{"formula": "(Zn, Ti)-codoped w-GaN with Zn on 8.33% and Ti on 8.33% of cation sites", "case": "(0001) film at +2% biaxial strain, one quasi-random Ga40Zn4Ti4N48 cell", "xc": "LDA", "remark": "not checked against measurements", "a-axis lattice parameter [Å]": 3.233, "cell length c [Å]": 5.074}
{"formula": "clean (100)-oriented TiN surface", "case": "Cl atom (bonded to Ti of the surface) of the adsorbed product of the step HfCl4 → HfCl3* + Cl*, coverage 0.86 per nm²", "xc": "RPBE ΔSCF on r²SCAN+rVV10 geometries", "remark": "its lab check passed, but had no case like this; the program warned about the relaxation's electronic state; the product may have lower forms", "binding energy Eb of the chlorine 2p3/2 level with respect to the Fermi energy after calibration to one experimental line [eV]": 198.05}
{"formula": "amorphous ternary oxide containing indium and zinc in a mole ratio of 2 to 1", "case": "In atom (bonded to 5 O; 3.44 Å from the defect) at interstitial H (charge -1; as H on metal; nearest metals In at 1.8 Å, In at 2.1 Å, In at 2.7 Å, Zn at 3.1 Å and Zn at 3.4 Å)", "xc": "LAK on r²SCAN geometries", "remark": "such values missed their lab check, which had only other elements; a learned potential made the glass; usually not the lowest form at this charge", "¹¹⁵In nuclear quadrupole coupling constant (C_Q) [MHz]": 158}
{"formula": "W at the (11-23)[1-100] symmetric tilt grain boundary in hcp Ru", "case": "substituting for Ru, 3.63 solute atoms per nm²", "xc": "LAK + Landauer transport", "remark": "the same calculation in r2SCAN missed its lab check on pure metals' clean boundaries; may not be converged", "increase in resistance-area product over the clean boundary [fΩ m²]": 0.026, "AR [fΩ m²]": 0.682, "average electron reflection coefficient [%]": 54.4, "areal Landauer conductance [×10¹⁵ S/m²]": 0.7967}